DFT results

1. bare (100)-oriented silicon surface with asymmetric dimers in a primitive (2×2) pattern, surface Si atom (bonded to 3 Si, and to C of the adsorbate; 0.4 Å below the adsorbate-free surface's top heavy atom) beside intact adsorbed Pt(MeCp)Me3, coverage 0.85 per nm²: PBEsol ΔSCF on r²SCAN+rVV10 geometries (remark: its lab check passed, but had no case like this; partly dissociated, with a bond stretched by over 18%; at best metastable, as a reacted form is lower) Si 2p3/2 XPS binding energy referred to the vacuum level of the surface before adsorption and calibrated to a single measured peak 104.43 eV, ΔE_B(Si 2p3/2) relative to the substrate line 0.09 eV
2. gaseous GaCl2(SMe), name: dichloro(methanethiolato)gallium: CCSD(T)//ωB97X-D3(BJ) (remark: not checked against measurements) IE_v 9.89 eV, adiabatic ionization potential 9.47 eV, vertical EA 0.15 eV, electron affinity (adiabatic) 1.45 eV, anion VDE 2.68 eV
3. one Ag atom on free-standing monolayer 1H-MoS2 with two S vacancies, one in each face and as close as they can be: r²SCAN+rVV10 (remark: this method missed its lab check) E_b at the lowest-energy site, relative to the free atom (positive = bound) 2.54 eV, saddle-point energy for permeation relative to the free atom 1.73 eV, adsorption energy at the most stable site relative to bulk Ag, negative if more stable than the bulk 0.63 eV, formation energy of the pass-through transition state, referenced to bulk Ag 4.90 eV, energy relative to an adatom on the pristine sheet at its deepest site -1.67 eV, energy change from an adatom on the pristine sheet to the transition state for crossing the sheet 2.60 eV
4. bare bixbyite In2O3(111), adsorbed product of the step MoO2Cl2 → MoO2Cl* + Cl*, coverage 0.56 per nm²: r²SCAN on r²SCAN+rVV10 geometries (remark: the product may have lower forms) ΔVL on adsorption with respect to the adsorbate-free substrate 0.14 eV
5. bare Ru(0001), N atom (bonded to 2 H and C, and to Ru of the surface) of intact adsorbed BuNH2, coverage 0.99 per nm²: r²SCAN on r²SCAN+rVV10 geometries initial-state Bader charge of N (no core hole) -1.17 e, QTAIM charge of N in the presence of the core hole, including the hole's charge -1.28 e, Bader electrons gained by the adsorbate upon core-hole creation (overestimates the charge transfer) 0.50
6. a-HfO2/a-SiO2 stack, Hf atom (bonded to 1 H at 1.96 Å and 6 O at 2.00 to 2.42 Å; bonded to the added H; 0.4 Å into the amorphous HfO2 from the interface) at interstitial H (charge -1; 0.9 Å into the amorphous SiO2 from the interface) in a stack: PBEsol ΔSCF on HSE06 geometries (remark: atoms' shifts narrowly missed their lab check; one small model of the interface; the frozen core made Hf's shifts 21% too large in test molecules; not converged with the cell's size) XPS binding-energy shift of Hf 4f from the same atom's defect-free value -0.42 eV, Hf 4f ΔBE, initial-state part (with defect minus without, same atom) -0.28 eV
7. one Re atom on free-standing pristine monolayer 1H-TaS2: rev-vdW-DF2 (remark: the same calculation in r2SCAN+rVV10 missed its lab check; a second code binds it more weakly) E_b at the lowest-energy site, relative to the free atom (positive = bound) 6.23 eV, saddle-point energy for permeation relative to the free atom -3.45 eV
8. SiGe:B (F-43m, N_B = 7.3×10²⁰ cm⁻³, 3.12% of Ge sites), ordered alloy, periodic array of neutral dopants, at the undoped r2SCAN lattice, no spin-orbit coupling: r²SCAN (remark: the same calculation in HSE06 missed its lab check) theoretical bandgap shift upon doping, measured between the host-like band edges -0.017 eV
9. gas-phase reaction La(dmap)3 + H2O → La(OH)(dmap)2 + Hdmap, dmap: 1-dimethylamino-2-propoxo: PBE0-D3(BJ) (remark: not checked against measurements) ΔH_rxn at 298 K 46.0 kJ/mol, entropy of reaction at 298 K and 1 bar 58 J/(mol K)
10. boron-doped diamond (Fd-3m, 1.56% of C sites substituted, 2.8×10²¹ cm⁻³), periodic array of neutral dopants, at the undoped r2SCAN lattice, no spin-orbit coupling: TASK on r²SCAN geometries (remark: the same calculation in HSE06 missed its lab check) theoretical bandgap shift upon doping, measured between the host-like band edges -0.119 eV
11. O substituting for one Al atom at a depth of 2.2 Å in Al/Ir-terminated IrAl(110), O relaxes off the site: BEEF-vdW on rescaled rev-vdW-DF2 geometries (remark: the same calculation in rev-vdW-DF2 missed its lab check on pure metals; metastable, as the impurity lies over 1 eV lower away from the site; reference state: a whole plane shifted sideways, so it may depend on the slab's size) solute segregation energy (zero at the corresponding site 4.4 Å deep, negative where this site is more stable) 0.40 eV
12. amorphous In-Ga-Zn-O (In:Ga:Zn = 2:1:1), In atom (bonded to 5 O; 3.68 Å from the defect) at an O vacancy holding one H (charge -1; as H on metal; the missing O was bonded to 3 In and 1 Ga; nearest metals In at 1.8 Å, In at 2.4 Å, Ga at 2.6 Å, In at 3.5 Å and In at 3.6 Å): r²SCAN (remark: such values missed their lab check, which had only other elements; a learned potential made the glass; it may ionize in a larger cell; metals trap two of the electrons, and in HSE06 such forms are almost never as stable as charge +1; includes a lasting rearrangement of the glass) indium-115 quadrupolar coupling C_Q -86 MHz, quadrupole asymmetry parameter η 0.56